BaCaZnBiAs [Cmc2_1] by HSE06 → calculated VBM–CBM gap 0.6 eV
ScIn2AlO6 [C2/m] by LDA → V/N 11 Å^3/atom
ZnGa2STe2Se [P1] by HSE06 → calculated VBM–CBM gap 1.8 eV
Cu3AsTe2Se2 [C2] by SevenNet-l3i5 (machine-learned potential) → V/N 25 Å^3/atom